α-cristobalite SiO2(101) with 4.9 single silanols per nm², band of the rock of CH3 bonded to N (mixed with the bend of NH bonded to C and Hf; the lower in wavenumber of 2 such; one mode per cell) at the reacting site after the step O-HfCl3* + MeNH2 → O-HfCl2(NHMe)* + HCl (earlier: HfCl4 binds at O-H and loses Cl as HCl), 1.6 nm² cell | DFT (PBEsol) (remark: not checked against measurements; another conformer than in r2SCAN+rVV10; the product may have lower forms; rough, from few k-points) | in-plane IR intensity per cell (x + y) 75 km/mol